Computed values

At the B2GP-PLYP-D3(BJ)//ωB97X-D3(BJ) level, the reaction MnBr(CO)3(g) + e⁻ → MnBr(CO)2(g) + CO⁺(g) + 2e⁻ (remark: not checked against measurements; spin-contaminated) shows a thermodynamic threshold energy at 0 K of 15.79 eV.
According to r²SCAN, wurtzite-type AlN with Sc substituting 16.7% of the cations in c-axis-oriented columns (homogeneous ferroelectric switching via the layered hexagonal (h-BN-like) state, Al40Sc8N48 supercell, zero external stress) (remark: the same calculation in r2SCAN+rVV10 missed its lab check; real films switch at far lower fields) has a theoretical intrinsic coercivity from the steepest slope of the polarization-reversal path, forward of 25.1 MV/cm and a homogeneous-switching coercive field from the path's steepest slope, backward of 25.1 MV/cm.
According to B2GP-PLYP-D3(BJ)//ωB97X-D3(BJ), e + GeCl(OH) → Cl + Ge(OH)+ + 2e (dissociative ionization, gas phase) (remark: not checked against measurements) has a thermodynamic threshold energy at 0 K of 11.07 eV.
At the rev-vdW-DF2 level, an ordered monolayer of the aminosilane C15H35NSi (O-H* + R-SiMe2(NMe2) → O-SiMe2R* + HNMe2, R = undecyl) on α-SiO2(0001) (quartz) bearing 9.7 geminal Si-OH groups per nm² (1.95 molecules per square nanometre, with 2 in the computational cell) (remark: this kind of calculation missed its lab check) shows a film thickness from the topmost atom of the uncoated substrate to the topmost atom of the monolayer, ignoring hydrogen of 8.1 angstrom.
At the HSE06 level, a germanium vacancy defect in rutile germanium(IV) oxide (space group No. 136) (charge -3, spin 1/2, about C1 symmetry, nucleus: O with 2 Ge at 1.77 to 1.78 Å, 2.79 Å from the atom with the most spin) shows a smallest-magnitude principal value of the ¹⁷O hyperfine tensor of -4.32 MHz, a ¹⁷O A-tensor eigenvalue of intermediate magnitude of -4.42 MHz, a ¹⁷O HFC principal value Aii (greatest in magnitude) of -14.7 MHz and a core spin-polarisation contribution to A_iso(¹⁷O) of 2.57 MHz.
At the r²SCAN level, regular O site near the interface between amorphous InGaZnO4 and amorphous SiO2 on top of it, model 2 (1.2 Å into the amorphous InGaZnO4 from interface 1, total charge +1, reaction: O-H → H on another O, sought towards the channel's middle) (remark: one path at one site in one model; only H's modes are counted, with one too many at the saddle; not checked against measurements) shows a zero-point energy contribution to the forward reaction barrier for hydrogen (¹H) of -0.108 eV, a ZPE(TS) − ZPE(initial state), D isotope of -0.076 eV, a ΔZPE‡_rev (H) of -0.102 eV, a change in reverse barrier height due to zero-point energy, D case of -0.072 eV, a zero-point vibrational energy (ZPVE) correction to the energy of reaction, with H of -0.005 eV and a ΔZPE of reaction for D of -0.004 eV.
According to LAK on r2SCAN geometries, an O atom (bonded to 1 Ga and 2 Zn; 3.06 Å from the defect) at an O vacancy holding two H (charge +2; as one H on metal and a hydroxyl; the missing O was bonded to 2 Ga and 2 Zn; nearest metals Ga at 1.8 Å, Zn at 2.6 Å, Zn at 2.9 Å, Ga at 3.0 Å and Zn at 3.1 Å) in Ga-Zn-O in the amorphous phase (Ga:Zn at. ratio 1:1) (remark: such values missed their lab check; a learned potential made the glass) has a ¹⁷O C_Q of 3.98 MHz.
According to r²SCAN, an O atom (bonded to 3 In and 1 Ga; 3.83 Å from the defect) at interstitial H (charge +1; as a hydroxyl; nearest metals Zn at 2.3 Å, Ga at 2.4 Å, Zn at 2.7 Å, In at 2.8 Å and Ga at 2.9 Å) in In-Ga-Zn oxide (amorphous, 3:1:2 metal atomic ratio) (remark: such values missed their lab check; a learned potential made the glass; the sign means little, as η is near 1) has a ¹⁷O C_Q of -3.44 MHz and a quadrupolar asymmetry parameter ηQ of 0.91.
At the rev-vdW-DF2 level, MoO2Br2* → MoO2Br* + Br* on Mo(110) with 3.6 × 10¹⁴ Br atoms/cm² present beforehand (surface cell area 1.12 nm²) (remark: this method missed its lab check on clean surfaces' barriers; the layer rearranges into a higher form than its reference, and a lower one may exist; it may split as it lands; the saddle has no imaginary mode on a rigid slab) shows an Ea from the adsorbed reactant of 0.35 eV.
According to transition-state theory on rev-vdW-DF2//r2SCAN+rVV10, HfCl4 adsorbed on Co (0001), bare (0.84 nm² supercell) (remark: this method missed its lab check on desorption) has an Arrhenius desorption activation energy of the intact molecule at 250 °C of 1.75 eV, a log10 of the molecular desorption rate constant in s⁻¹ at 150 °C of -4.2, a log10 of the molecular desorption rate constant in s⁻¹ at 250 °C of -0.2, a log10 of the molecular desorption rate constant in s⁻¹ at 350 °C of 2.5 and a log10 of the molecular desorption rate constant in s⁻¹ at 450 °C of 4.5.
At the rev-vdW-DF2//r2SCAN+rVV10 level, the reaction N-H* + HfCp(NMe2)3 → N-Hf(C5H5)(NMe2)2* + HNMe2 (HfCp(NMe2)3 = (cyclopentadienyl)tris(dimethylamido)hafnium) at a full inhibitor layer of 1,2,4-triazole (bound by triazole + NH2* → C2H2N3* + NH3; 3.4 per nm²) on NH2/NH-terminated amorphous Si3N4 (4.3 NH2/nm², 4.3 NH/nm²) (1.16 nm² supercell) (remark: not checked against measurements; its edge-sharing tetrahedra may be unusually reactive; one patch of a glass that a learned potential made; the separated products may be too high; the slab has a lower form) shows an overall reaction energy, separated reactants to separated products of 0.02 eV.
According to PW6B95-D3(BJ)//ωB97X-D3(BJ), the gas-phase ligand exchange SiH(N(CH3)2)3 + Al(CH3)3 → Si(CH3)(N(CH3)2)3 + AlH(CH3)2 (remark: not checked against measurements) has an enthalpy change from reactants to products at 298 K of -1.3 kJ mol⁻¹.
At the r²SCAN level, O-doped GaN (P63mc, 2.08% of N sites substituted, 9.2×10²⁰ cm⁻³) (periodic neutral impurities, r2SCAN lattice of the undoped host, spin-orbit coupling neglected) (remark: the same calculation in HSE06 missed its lab check) shows a band-filling shift of the absorption edge for as many electrons in the rigid bands of the dopant-free host of 1.330 eV, an optical effective mass for the same electron doping modeled by a rigid Fermi-level shift in the undoped host of 0.420 m₀ and an unscreened intraband plasma energy ħω_p of the dopant-free host with the Fermi level rigidly shifted to the same electron density of 1.73 eV.
At the B2GP-PLYP-D3(BJ)//ωB97X-D3(BJ) level, the gas-phase dissociative ionization e⁻ + GaH(NMe3) → Ga(NMe3)⁺ + H + 2 e⁻ (remark: not checked against measurements) shows a thermodynamic threshold energy at 0 K of 7.45 eV.
At the r2SCAN+rVV10 level, zinc blende Zn0.67Mg0.33O doped with 8.33% Be on the cation sites (σ = 0, single SQS configuration, Zn28Mg16Be4O48) shows a Bader charge of Zn (average) of 1.26 e, a Bader charge of Mg (average) of 1.73 e, a Bader charge of Be (average) of 1.76 e and a Bader charge of O (average) of -1.46 e.
At the PBE0-D3(BJ)/SMD//B3LYP-D4 level, the aqueous cleavage of the Si-C bond of Si(CH3)2(OH)-CH3 (a cluster model of a low-k organosilicate) by HF2⁻ (3 further explicit waters, etchant at 1 mol/L, an alternative to the lowest path found, dissociative path) (remark: this method missed its lab check; rough, as a constrained structure stands in for a saddle) shows an effective activation Gibbs energy at 25 °C (maximum rise above the lowest preceding minimum, reactants included) of 173.7 kJ mol⁻¹.
At the ωB97M-V/C-PCM//B3LYP-D4 level, HF2⁻-mediated Si–O bond scission in the SiO2 model cluster Si(OH)3-OSi(OH)3 in water (1 further explicit water, etchant at 1 mol/L, associative path) (remark: this method missed its lab check; with so few waters the separated reactants lie too high, so the etchant seems too reactive) shows an effective activation Gibbs energy at 25 °C (maximum rise above the lowest preceding minimum, reactants included) of 38.4 kJ mol⁻¹ and a log₁₀(k_TST/s⁻¹) per bond (25 °C, [etchant] = 1 M) of 6.1.
At the a collision-limit estimate on PBE0-D3(BJ) level, the gas-phase reaction SiMe2Cl2 → SiMe2Cl + Cl (remark: not checked against measurements) shows an upper limit of log10 k∞ (k∞ in s⁻¹) at 200 °C of -34.3, an upper limit of log10 k∞ (k∞ in s⁻¹) at 300 °C of -25.3 and an upper limit of log10 k∞ (k∞ in s⁻¹) at 400 °C of -19.0.
At the r2SCAN+rVV10 level, the short-circuited Pt(110)/Pca2_1-Hf0.5Zr0.5O2(001)/Pt(110) heterostructure (8-cation-plane slab with ordered cations, fcc Pt epitaxially strained to the slab, atomically abrupt contacts, no domain walls, zero of polarization at cubic fluorite) (remark: not checked against measurements; the electrode is strained by up to 5.7%; an electrode reconstructed) shows an out-of-plane polarization Pz of the film's central structure, evaluated at zero field with cubic fluorite as the reference of 62.3 μC cm⁻², a mid-film electric displacement of 63.6 μC cm⁻² and a mid-film strain along the film normal, referenced to bulk with identical in-plane lattice constants of -0.4 %.
At the optB88-vdW//rev-vdW-DF2 level, SiClF(a) → SiF(a) + Cl(a) on the Si-terminated (111) face of TiSi2, Strukturbericht C54 (remark: not checked against measurements) shows a reaction energy with each species adsorbed separately of 0.33 eV.
According to rev-vdW-DF2//r2SCAN+rVV10, the reaction [C2H5O]* + MoCl5 → Cl* + [C2H5O]MoCl4 at a full inhibitor layer of ethanol (bound by EtOH + OH* → C2H5O* + H2O; 5.9 per nm²) on a-HfO2 with an OH site density of 6.7 sites/nm² (1.19 nm² supercell) (remark: not checked against measurements; an unconfirmed saddle; one patch of a glass that a learned potential made) has an apparent barrier (transition state vs. separated reactants) of 0.56 eV and an activation energy Ea referenced to the adsorbed state of 1.19 eV.
According to HSE06+rVV10 on r2SCAN+rVV10 geometries, one Zn atom on substrate-free monolayer 1H-MoSe2 with one vacant Mo site (remark: not checked against measurements; leaving the opening costs more) has an Eb for penetration through the sheet, from the landing site of 0.00 eV.
At the transition-state theory on HSE06-D3(BJ)//r2SCAN+rVV10 (no better than guessing on published processes) level, the initial uptake of tricarbonyl(trimethylenemethane)ruthenium after the inhibitor trimethoxy(propyl)silane (100 Pa; a layer with a one-molecule gap in each cell wherever it stays) on H-passivated Si(100)-2×1 surface (one H per dimer atom) relative to amorphous SiO2 with 4.1 OH groups per nm² (partial pressure of the precursor: 10 Pa) (remark: r2SCAN+rVV10 missed its lab check on sticking probabilities; first steps on ideal surfaces, not a film's selectivity; one patch of a glass that a learned potential made; the limits are for a further step that takes 1 s or no time; the reference surface relaxed to a lower form; the slab has a lower form; this approach missed its lab check on selectivity; uptake on H-terminated Si is rough) shows a lower bound on log10 of the uptake rate on hydrogen-terminated silicon relative to SiO2 at 250 °C of -7.3, a lower bound on log10 of the uptake rate on hydrogen-terminated silicon relative to SiO2 at 350 °C of -5.8, an upper limit of the log10 uptake rate ratio, H-terminated Si vs. SiO2, at 250 °C of -5.1 and an upper limit of the log10 uptake rate ratio, H-terminated Si vs. SiO2, at 350 °C of -1.9.
At the optB88-vdW//r2SCAN+rVV10 level, an inhibitor layer of aniline (bound by aniline → C6H6N* + H*, opening a bond of the surface) on Si0.5Ge0.5(100)-(2×1):H (1 H per dimer atom) (1.22 nm² supercell) (remark: r2SCAN+rVV10 missed its lab check on layers' densities and losses; this layer may not form) shows a saturated surface coverage, with filling stopped when sites run out or the energy gain per further molecule is more than 0.5 eV below that of the first of 3.3 molecules per nm².
At the LAK on r2SCAN geometries level, an O atom (bonded to 3 In and 1 Zn; 3.54 Å from the defect) at interstitial H (charge -1; as a hydroxyl; nearest metals In at 2.4 Å, In at 2.5 Å, In at 2.6 Å, In at 2.7 Å and In at 2.9 Å) in In-Ga-Zn oxide (amorphous, 10:1:1 metal atomic ratio) (remark: such values missed their lab check; a learned potential made the glass; the structure isn't a minimum in HSE06; it may ionize in a larger cell; metals trap two of the electrons, and in HSE06 such forms are almost never as stable as charge +1; includes a lasting rearrangement of the glass) shows a ¹⁷O C_Q of -2.48 MHz.
At the PBEsol (partly with r2SCAN force constants) + T-matrix and Boltzmann transport level, an oxygen-for-phosphorus substitution in InP (indium monophosphide) (charge 0, 1 unpaired e⁻, defect conc. 1E20/cm³) (remark: the same calculation in r2SCAN missed its lab check; leaves out scattering by the defect's spin or reorientation) shows a κ_lat(200 K) of 53.8 W m-1 K-1, a κ_lat(400 K) of 25.7 W m-1 K-1 and a κ_lat(600 K) of 15.6 W m-1 K-1.
According to optB86b-vdW on r2SCAN geometries, W on Os's site in Os (space group P63/mmc) (remark: not checked against measurements) has a solution energy of W relative to bulk W of -0.36 eV.
According to ωB97M-V//ωB97X-D3(BJ), gaseous NO (name: nitric oxide) has a cation energy change on optimisation from the neutral molecule's geometry of -0.54 eV.
According to CCSD(T)//ωB97X-D3(BJ), the gas-phase dissociative electron attachment e⁻ + MoO2Cl(OMe) → MoOCl(OMe)⁻ + O (remark: not checked against measurements; some of this molecule's thresholds have a large triples correction) has a thermodynamic threshold energy at 0 K of 4.86 eV.
According to ωB97M(2)//PBE0-D3(BJ), the gas-phase reaction BCpCl2 → BCl2 + Cp (remark: not checked against measurements) has a bond-breaking enthalpy at 298 K of 366.4 kJ mol⁻¹.
At the PW6B95-D3(BJ)//ωB97X-D3(BJ) level, the product complex of the gas-phase ligand exchange WO2Cl2 + AlI3 → WO2ClI + AlClI2 (singlet) (remark: not checked against measurements) shows an enthalpy minus the summed enthalpies of the isolated reactants, all at 298 K of -121.9 kJ mol⁻¹.
At the r2SCAN+rVV10 level, polar orthorhombic (Pca2_1) Hf0.5Zr0.5O2, La on 12.5% of cation sites, Si on 6.25% of cation sites, compensating O vacancies on 3.12% of O sites (fully relaxed (zero stress), one Hf13Zr13La4Si2O62 SQS realization, single ferroelectric domain, Voigt axes 1 ∥ long lattice vector and 3 ∥ P counted from fluorite) shows a clamped-ion C33 of 414 GPa.